the nickel selenide Ni<sub>2</sub>Se<sub>3</sub> in R-3c was studied in DFT-r2SCAN, where its 3d-projected local density of states at the Fermi level per eV per nickel atom equals 0.54 and its 4p-projected local density of states at the Fermi level per eV per selenium atom equals 0.41. the barium gallium silicide Ba<sub>2</sub>Ga<sub>3</sub>Si in Fmmm was studied in DFT-r2SCAN, where its 5d-projected local density of states at the Fermi level per eV per barium atom equals 0.56, its 4s-projected local density of states at the Fermi level per eV per gallium atom equals 0.005, its 4p-projected local density of states at the Fermi level per eV per gallium atom equals 0.31 and its 3p-projected local density of states at the Fermi level per eV per silicon atom equals 0.24.